r2SCAN gives Ni4MgSb (C2/m) a lowest zone-centre optic mode frequency (negative when imaginary) of -38.95 1/cm.